Computed values

Hg3Te2I2 (C2/c) by r2SCAN+rVV10 -> number of 5p electrons per iodine atom in filled states 5.7, normalized first moment of the occupied I 5p projected density of states about the VBM -1.16 eV